First-principles data

Formula & Symmetry & Method & Lightness in the CIE L*a*b* color space & a* value & b* coordinate in CIELAB colour space & C*ab \\
\hline
RuPdCuGe & F-43m & r²SCAN & 74 & 4 & -5 & 6 \\
YMgBi2 & P4/nmm, no. 129 & r2SCAN+rVV10 & 76 & 1 & -1 & 1 \\
V2Re & I4/mmm, no. 139 & r²SCAN & 79 & 0.00 & 0.00 & 0.00 \\
La2RhAuCd4 & Amm2 & r²SCAN & 79 & -2 & -1 & 2 \\
LaYMg & Cmcm, no. 63 & r²SCAN & 83 & 1 & -1 & 1 \\
FrRu2O8 & R-3m, no. 166 & r²SCAN & 47 & 1 & -8 & 8 \\
Y6Bi2AsTe3 & C2/m, no. 12 & r2SCAN+rVV10 & 62 & -3 & -4 & 5 \\
CaCu4Si3 & P4/mmm & r²SCAN & 78 & 3 & 38 & 38 \\
Sc4PdIn12 & Im-3m, no. 229 & r²SCAN & 83 & 0.00 & 3 & 3 \\
LaSc2Ir2 & I4/mmm & r²SCAN & 74 & -1 & -6 & 6 \\
Sr3Pt7Sn2 & R-3m, no. 166 & r²SCAN & 81 & 2 & 7 & 8 \\
Rh2ZnAl & P4/mmm, no. 123 & r²SCAN & 75 & 1 & -1 & 1 \\